Calculated properties

HoNiGe3 (Cmmm) | r2SCAN | r2SCAN superconducting coherence length in the clean limit 1169 nm | intrinsic London penetration depth calculated with r²SCAN 56 nm | electron–phonon coupling constant times mean square phonon energy in r2SCAN 102 meV² | logarithmic average phonon frequency ω$_{log}$ in r2SCAN 12.2 meV
cubic ordered Sr$_{0.5}$Ca$_{0.5}$Al$_2$ (F-43m) | r2SCAN | r2SCAN superconducting coherence length in the clean limit 1962 nm | intrinsic London penetration depth calculated with r²SCAN 42 nm | electron–phonon coupling constant times mean square phonon energy in r2SCAN 231 meV² | logarithmic average phonon frequency ω$_{log}$ in r2SCAN 21.9 meV
C40 tantalum disilicide | r2SCAN | r2SCAN superconducting coherence length in the clean limit 1843 nm | intrinsic London penetration depth calculated with r²SCAN 63 nm | electron–phonon coupling constant times mean square phonon energy in r2SCAN 323 meV² | Allen–Dynes logarithmic average frequency 23.5 meV
monoclinic Sr$_3$Mg$_7$Ga$_4$ (C2/m) | r2SCAN | r2SCAN superconducting coherence length in the clean limit 2655 nm | intrinsic London penetration depth calculated with r²SCAN 69 nm | electron–phonon coupling constant times mean square phonon energy in r2SCAN 109 meV² | logarithmic average phonon frequency ω$_{log}$ in r2SCAN 13.5 meV
orthorhombic ErNiSn (Pnma) | r2SCAN | r2SCAN superconducting coherence length in the clean limit 2410 nm | intrinsic London penetration depth calculated with r²SCAN 63 nm | electron–phonon coupling constant times mean square phonon energy in r2SCAN 73 meV² | Allen–Dynes logarithmic average frequency 11.3 meV
cubic CaSmAl$_4$ (F-43m) | r2SCAN | r2SCAN superconducting coherence length in the clean limit 1098 nm | intrinsic London penetration depth calculated with r²SCAN 60 nm | electron–phonon coupling constant times mean square phonon energy in r2SCAN 220 meV² | logarithmic average phonon frequency ω$_{log}$ in r2SCAN 19.0 meV
orthorhombic Nd$_2$Pt$_3$Sn$_5$ (Cmc2$_1$) | r2SCAN | r2SCAN superconducting coherence length in the clean limit 1942 nm | intrinsic London penetration depth calculated with r²SCAN 116 nm | electron–phonon coupling constant times mean square phonon energy in r2SCAN 48 meV² | logarithmic average phonon frequency ω$_{log}$ in r2SCAN 9.1 meV
YAuZn11 (C2/m) | r2SCAN | r2SCAN superconducting coherence length in the clean limit 2164 nm | intrinsic London penetration depth calculated with r²SCAN 42 nm | twice the first moment of the Eliashberg function α²F(ω) 80.1 meV² | logarithmic average phonon frequency ω$_{log}$ in r2SCAN 10.3 meV
orthorhombic Y$_2$Pt$_3$Ge$_5$ (Cmc2$_1$) | r2SCAN | r2SCAN superconducting coherence length in the clean limit 640 nm | intrinsic London penetration depth calculated with r²SCAN 101 nm | electron–phonon coupling constant times mean square phonon energy in r2SCAN 84 meV² | logarithmic average phonon frequency ω$_{log}$ in r2SCAN 10.6 meV
orthorhombic Ti$_3$AlO (Cmcm) | r2SCAN | r2SCAN superconducting coherence length in the clean limit 685 nm | intrinsic London penetration depth calculated with r²SCAN 77 nm | electron–phonon coupling constant times mean square phonon energy in r2SCAN 367 meV² | logarithmic average phonon frequency ω$_{log}$ in r2SCAN 24.9 meV
BaPtGa (P213) | r2SCAN | r2SCAN superconducting coherence length in the clean limit 383 nm | intrinsic London penetration depth calculated with r²SCAN 77 nm | electron–phonon coupling constant times mean square phonon energy in r2SCAN 73 meV² | logarithmic average phonon frequency ω$_{log}$ in r2SCAN 8.1 meV
cubic Pt$_7$In (Fm-3m) | r2SCAN | r2SCAN superconducting coherence length in the clean limit 809 nm | intrinsic London penetration depth calculated with r²SCAN 40 nm | electron–phonon coupling constant times mean square phonon energy in r2SCAN 63 meV² | logarithmic average phonon frequency ω$_{log}$ in r2SCAN 10.1 meV